At the r2SCAN+rVV10 level, a-(SiO2)0.773(Li2O)0.153(Na2O)0.074 (remark: a learned potential made the glass) shows a clamped-ion relative permittivity of 2.25 and a static relative permittivity of 5.51.

According to r2SCAN+rVV10, a-Si0.53Al0.47O0.706N0.706 (remark: a learned potential made the glass) has a clamped-ion relative permittivity of 3.35 and a static relative permittivity of 8.48.

According to r2SCAN+rVV10, amorphous Sn43In33Ga24 oxide (remark: a learned potential made the glass) has a clamped-ion relative permittivity of 4.24 and a static relative permittivity of 15.5.

At the r2SCAN+rVV10 level, a-Ag15As15Sb20Se50 (at.%) (remark: a learned potential made the glass) shows a clamped-ion relative permittivity of 12.1 and a static relative permittivity of 28.3.

According to r2SCAN+rVV10, amorphous Hf0.56Ta0.27Al0.17O2.05 (remark: a learned potential made the glass) has a clamped-ion relative permittivity of 4.13 and a static relative permittivity of 16.5.

According to r2SCAN+rVV10, amorphous Zn46Sn23Ge17W14 oxide (remark: a learned potential made the glass) has a clamped-ion relative permittivity of 3.88 and a static relative permittivity of 13.0.

According to r2SCAN+rVV10, a-(HfO2)0.865(TiO2)0.094(Ta2O5)0.042 (remark: a learned potential made the glass) has a clamped-ion relative permittivity of 4.50 and a static relative permittivity of 20.1.

At the r2SCAN+rVV10 level, a-(Bi2O3)0.333(PbO)0.667 (remark: a learned potential made the glass; the cells have voids) shows a clamped-ion relative permittivity of 5.13 and a static relative permittivity of 23.0.

According to r2SCAN+rVV10, amorphous 72.2SiO2·27.8Na2O (remark: a learned potential made the glass) has a clamped-ion relative permittivity of 2.25 and a static relative permittivity of 6.26.

According to r2SCAN+rVV10, a-(HfO2)0.431(Al2O3)0.198(SiO2)0.371 (remark: a learned potential made the glass) has a clamped-ion relative permittivity of 3.10 and a static relative permittivity of 9.91.

At the r2SCAN+rVV10 level, a-Si0.73Al0.27O1.356N0.339 (remark: a learned potential made the glass) shows a clamped-ion relative permittivity of 2.66 and a static relative permittivity of 5.50.

At the r2SCAN+rVV10 level, a-O66.67Si33.33 (remark: a learned potential made the glass) shows a clamped-ion relative permittivity of 2.16 and a static relative permittivity of 3.87.

According to r2SCAN+rVV10, amorphous Hf60Zr33Sr7 oxide (remark: a learned potential made the glass) has a clamped-ion relative permittivity of 4.38 and a static relative permittivity of 21.6.

At the r2SCAN+rVV10 level, a-(Nb2O5)0.545(Ta2O5)0.107(ZnO)0.132(TeO2)0.215 (remark: a learned potential made the glass) shows a clamped-ion relative permittivity of 4.44 and a static relative permittivity of 28.0.

According to r2SCAN+rVV10, a-(Al2O3)0.613(SiO2)0.194(ZrO2)0.194 (remark: a learned potential made the glass) has a clamped-ion relative permittivity of 3.00 and a static relative permittivity of 9.71.

At the r2SCAN+rVV10 level, amorphous Ge37As30S33 (remark: a learned potential made the glass) shows a clamped-ion relative permittivity of 11.7 and a static relative permittivity of 18.4.

According to r2SCAN+rVV10, a-Al0.82Si0.12Hf0.06O0.636N0.636 (remark: a learned potential made the glass) has a clamped-ion relative permittivity of 3.65 and a static relative permittivity of 10.2.

According to r2SCAN+rVV10, a-Hf0.8Lu0.2O0.76N0.76 (remark: a learned potential made the glass) has a clamped-ion relative permittivity of 5.91 and a static relative permittivity of 24.9.

According to r2SCAN+rVV10, a-Ge10Sb28Se52S10 (at.%) (remark: a learned potential made the glass) has a clamped-ion relative permittivity of 8.20 and a static relative permittivity of 17.9.

At the r2SCAN+rVV10 level, a-ZnO–Ga2O3–In2O3 (70.1 mol% ZnO, 14.9 mol% Ga2O3, 14.9 mol% In2O3) (remark: a learned potential made the glass) shows a clamped-ion relative permittivity of 4.13 and a static relative permittivity of 13.1.

According to r2SCAN+rVV10, a-Si0.88Al0.12O1.031N0.606 (remark: a learned potential made the glass) has a clamped-ion relative permittivity of 2.91 and a static relative permittivity of 6.00.

According to r2SCAN+rVV10, a-(La2O3)0.471(HfO2)0.441(ZrO2)0.088 (remark: a learned potential made the glass) has a clamped-ion relative permittivity of 4.30 and a static relative permittivity of 25.7.

According to r2SCAN+rVV10, a-(SnO2)0.8(HfO2)0.2 (remark: a learned potential made the glass) has a clamped-ion relative permittivity of 4.27 and a static relative permittivity of 15.1.

At the r2SCAN+rVV10 level, a-(SiO2)0.577(B2O3)0.153(ZnO)0.196(La2O3)0.074 (remark: a learned potential made the glass) shows a clamped-ion relative permittivity of 2.59 and a static relative permittivity of 6.97.

At the r2SCAN+rVV10 level, a-(SiO2)0.675(B2O3)0.151(GeO2)0.12(Li2O)0.054 (remark: a learned potential made the glass) shows a clamped-ion relative permittivity of 2.24 and a static relative permittivity of 4.19.

At the r2SCAN+rVV10 level, amorphous Ge25Sb18S57 (remark: a learned potential made the glass) shows a clamped-ion relative permittivity of 7.36 and a static relative permittivity of 16.4.

According to r2SCAN+rVV10, a-(Al2O3)0.408(HfO2)0.592 (remark: a learned potential made the glass) has a clamped-ion relative permittivity of 3.57 and a static relative permittivity of 14.0.

At the r2SCAN+rVV10 level, a-(SiO2)0.75(Al2O3)0.19(CaO)0.06 (remark: a learned potential made the glass) shows a clamped-ion relative permittivity of 2.30 and a static relative permittivity of 5.06.

At the r2SCAN+rVV10 level, amorphous Si56Al37Zr7 oxynitride with 6% N (remark: a learned potential made the glass) shows a clamped-ion relative permittivity of 2.66 and a static relative permittivity of 6.58.

At the r2SCAN+rVV10 level, a-(La2O3)0.408(HfO2)0.592 (remark: a learned potential made the glass) shows a clamped-ion relative permittivity of 4.25 and a static relative permittivity of 24.0.

At the r2SCAN+rVV10 level, a-(ZnO)0.701(Ga2O3)0.149(WO3)0.149 (remark: a learned potential made the glass) shows a clamped-ion relative permittivity of 3.92 and a static relative permittivity of 14.5.

At the r2SCAN+rVV10 level, a-Si0.69Ba0.31O0.676N0.676 (remark: a learned potential made the glass) shows a clamped-ion relative permittivity of 3.35 and a static relative permittivity of 10.5.